Computed values

We ran GGA-PBEsol on In-site Co (CoIn) in cubic InP (F-43m) (-1 charge state with 3 unpaired e⁻) and found that its diagonal element of the isotropic on-site force-constant matrix of Co is 10.0 eV/Å².
When Al-site Co (CoAl) in α-Al2O3 (-1 charge state with 3 unpaired e⁻) is calculated with GGA-PBEsol, the on-site spring constant k_min of cobalt in the most compliant direction is 11.7 eV/Å², the on-site force constant of Co along the intermediate principal axis is 17.2 eV/Å² and the on-site force constant of Co along the stiffest direction is 17.2 eV/Å².
We ran r²SCAN on B-site Co (CoB) in cubic BAs (-1 charge state with 3 unpaired e⁻) and found that its diagonal element of the isotropic on-site force-constant matrix of Co is 18.4 eV/Å².
When Si-site Co (CoSi) in 4H-SiC (4H host, defect with net charge +1 on the hexagonal silicon lattice site) is calculated with HSE (remark: from a small supercell, whose images affect the defect strongly), the on-site spring constant k_min of cobalt in the most compliant direction is 22.4 eV/Å², the on-site force constant of Co along the intermediate principal axis is 22.4 eV/Å² and the on-site force constant of Co along the stiffest direction is 22.5 eV/Å².